Experiment gives CeO2 (Fm-3m) an electronic permittivity of 5.31 (fluorite). ceria (CeO<sub>2</sub>) (Fm-3m) (on the r2SCAN structure) was studied in r2SCAN with spin-orbit coupling, by independent particles and with the shift to HSE06's gap, where its electronic contribution to the dielectric constant equals 5.72.
Within rVV10, orthorhombic As<sub>2</sub>O<sub>5</sub> is found to have a computed smallest direct gap of 1.46 eV.